## the reaction CH3CH* → CH3* + CH* on Ir(100)
rev-vdW-DF2 results
remark: this method missed its lab check
reaction barrier measured from the adsorbed reactant: 1.17 eV

## reaction Hf(CpH)* → Hf* + CpH* on Hf/N-terminated HfN(100)
r2SCAN+rVV10//rev-vdW-DF2 results
remark: the same calculation in rev-vdW-DF2 missed its lab check; DFT didn't follow the whole path
reaction barrier measured from the adsorbed reactant: 2.40 eV